Compound, Symmetry, Method, Result
La3Au3Bi4, "I-43d, no. 220", r2SCAN+rVV10, total magnetic moment per atom 0.00 Bohr magnetons per atom
KMgP, P4/nmm, r²SCAN, bulk elastic modulus 33 GPa